First-principles data

an optimally tuned hybrid with spin-orbit coupling gives Cs2SrP6 in P6/m a computed bandgap energy of 1.58 eV. DD-r2SCANH with spin-orbit coupling predicts that CsGaSe2-mC16 in C2/c has a computed bandgap energy of 4.40 eV. DFT (PBE) gives LiMgPd2Sb2 in P-4m2 a computed bandgap energy of 0.00 eV. r2SCAN+rVV10 predicts that K3PtGe4 in Pmmn has a computed bandgap energy of 0.00 eV. hybrid DFT (HSE06) gives RbAt in Fm-3m a computed bandgap energy of 3.95 eV. hybrid DFT (HSE06) predicts that AuSbTe in Pca2_1 has a computed bandgap energy of 0.51 eV. hybrid DFT (HSE06) gives WO3 in P2_1/c a computed bandgap energy of 3.24 eV. Experiment gives WO3 (monoclinic, P21/c) a band gap of 2.8 eV. DFT (r2SCAN) gives Ni2TiAl in Fm-3m a computed bandgap energy of 0.00 eV. As measured, Ni2TiAl (Fm-3m) has a band gap of 0 eV (Heusler, a metal, no gap).